First-principles data

PBE+U gives Al10 K1 Mn1 O17 (space group R3m, no. 160) a largest local spin magnetic moment μ_spin of 4.130 μ_B.

GLLB-SC predicts that rhombohedral barium metatitanate (remark: doubtful: the result may have an error that comes from the set-up or the analysis) has a directionally averaged hole effective mass (harmonic mean) of 1.436 m0.

PBE+D3(BJ) predicts that Sb2 Se1 (space group P4/nmm, no. 129) has a V/N of 25.4 Å3/atom.

PBEsol predicts that Na1 O2 Pb1 (space group P4/mmm, no. 123) has a V/N of 13.7 Å3/atom.

r2SCAN predicts that Mg2 O3 Zn1 (space group P-6m2, no. 187) (ε_biax = +0.5% in the (0001) plane) has a strain perpendicular to the (0001) plane of -0.393 %.

PBE predicts that Mg5 Se4 Te1 (space group I-4m2, no. 119) has an effective mass of electrons of 0.19 m0.

PBEsol predicts that Al3 N6 Sc2 Y1 (space group C2/m, no. 12) has a lowest optical phonon frequency at Γ (imaginary shown as negative) of -200.7 cm^-1.

PBEsol gives Ca1 Hf2 O6 Sr1 (space group P4/mmm, no. 123) a lowest optical phonon frequency at Γ (imaginary shown as negative) of -138.7 cm^-1.

MACE-MPA-0 (machine-learned potential) gives antifluorite dipotassium hexabromorhenate (ε_biax = -1% in the (111) plane) (remark: not the ground state) a total energy per atom referenced to zero strain of 0.438 meV/atom and an average in-plane normal stress (+ tensile, − compressive) of -0.212 GPa.

r2SCAN gives Hf2 N5 Ti2 W1 (space group Imm2, no. 44) a DOS within ~0.2 eV of EF of 0.443 states/eV per atom.

r2SCAN predicts that C4 Ta3 Zr1 (space group Pmmm, no. 47) (remark: doubtful: the k-mesh, or the interpolation on it, may be too coarse) has an electronic DOS g(EF) of 0.335 states/eV per atom.

PBE+D3(BJ) predicts that W4Se7Te (space group P3m1) (+1.5% biaxial strain in the (0001) plane) has a directionally averaged hole effective mass (harmonic mean) of 0.985 m0, a total energy per atom referenced to zero strain of 6.025 meV/atom and an average in-plane normal stress (+ tensile, − compressive) of 3.156 GPa.